Simulation summary

Compound  Symmetry  Case  Functional  Remark  Result
monoclinic Sc3Hf2N4  #12  -  r²SCAN  -  unit cell dimension a 10.62 Å; b lattice parameter 3.217 Å; lattice parameter c 7.820 Å
hexagonal CaCu2Si  #194  -  r²SCAN+rVV10  -  N(E) within ~0.2 eV of E_F 0.349 states/eV per atom
orthorhombic Sc2InN3(010) surface  #59  9.1 Å film  HSE12  -  VBM depth below vacuum 4.53 eV
tetragonal NiAu4Cu5(110) surface  #123  4.1 Å film  GGA-PBEsol  -  work function 5.21 eV
tetragonal W2MnB2  #127  -  r²SCAN  not the ground state  N(E) within ~0.4 eV of E_F 0.336 states/eV per atom; spin polarization near the Fermi level -7.40 %; largest local magnetic moment (spin contribution) 2.582 Bohr magnetons
Co6GaAl5  Cmmm  neutral Ga-on-Al antisite (site 3 of 3), 36-atom cell, from the pure elements  SevenNet-0 (machine-learned potential)  -  defect formation energy 0.66 eV
tetragonal americium oxychloride  #129  Cu(i) (q = 0), 24-atom cell  r²SCAN  doubtful: it relaxed to a cell whose proportions differ from the given one's by over 8%  N(E) within ~0.4 eV of E_F 0.691 states/eV per atom; spin polarization near the Fermi level 100 %; total magnetic moment per cell 49 Bohr magnetons; largest local magnetic moment (spin contribution) 5.496 Bohr magnetons
tetragonal NbPt2(110) surface  #139  9.6 Å film  r²SCAN+rVV10+SOC  -  N(E) within ~0.2 eV of E_F 0.571 states/eV per atom
monoclinic CdZn5SSe5  #8  Zn(i) (q = 0), 36-atom cell  HSE  -  calculated max. energy gap near E_F 0.788 eV; calculated highest occupied to lowest unoccupied eigenvalue gap 0.435 eV
orthorhombic In5Ga2Sb7  #22  Cd(In) (site 2 of 3), 20% Cd  GGA-PBEsol  -  N(E) within ~0.4 eV of E_F 0.412 states/eV per atom
triclinic Sr3In7Ga4  #2  Sr(In) (q = 0) (5-fold site), 28-atom cell, from the pure elements  r²SCAN  doubtful: a reported test of magnetic order or of stability may not show what is said of it  defect formation energy 0.23 eV
orthorhombic Ni2GaGe2(100) surface  #59  4.0 Å film  r²SCAN  -  N(E) within ~0.2 eV of E_F 0.523 states/eV per atom